Simulation summary

bare Pt(111), one impact of a neutral 6.8 eV Xe atom, incident at 30° from the normal, on a line that passes 1.38 Å from Pt at the top and 1.86 Å from Pt at the top, slab at 0 K; r2SCAN molecular dynamics (remark: not checked against measurements; one trajectory, not a mean); kinetic energy of the reflected Xe 3.36 eV; share of its energy that the reflected Xe keeps 49.3 %; exit angle of the reflected Xe (from the normal) 53 degrees; scattering angle of the reflected Xe (from its incident direction) 97 degrees